DFT results

1. H₂(ads) + Br(ads) → HBr(ads) + H(ads) on Si-terminated tetragonal MoSi₂(112): rev-vdW-DF2 (remark: not checked against measurements) reaction energy at infinite separation of the adsorbed species 0.80 eV
2. H/Si(001)-(2×1), H-covered everywhere but the reaction site, reaction SiH2CH3* + H* → SiH2* + CH4(g) (elimination from an adsorbed fragment; the group's CH3 leaves with the other site's H) at the two atoms of one dimer (Si-SiH2CH3 and Si-H), 2.36 nm² supercell: r2SCAN+rVV10 (remark: not checked against measurements; may be too high, as the path was followed without spin) ΔE‡ 2.87 eV
3. YAl3N4 (Cm), interstitial Co, an ordered alloy: DFT-HSE06 (remark: a lower state may be missing; less sure for a partly filled d or f shell; a charge may not be stable; the host's gap may be too narrow; this method missed its lab check) (1-/0) CTL above the VBM 3.65 eV, (1-/0) CTL below the CBM 0.09 eV
4. SiMe2(NMe2)2 adsorbed on amorphous SiO2 with 2.1 OSiMe3 and 2.1 OH per nm², coverage 0.69 per nm², intact: r2SCAN+rVV10 (remark: one small patch, and a learned potential made the glass; the surface is metastable, as it has a lower form) q_ads (Bader, net) 0.10 e, vacuum energy level shift on adsorption -0.46 eV